Calculations on tetragonal Ca1 O6 Pb1 Sn2 (space group P4/mmm) with LDA yield a bulk modulus of 177 GPa.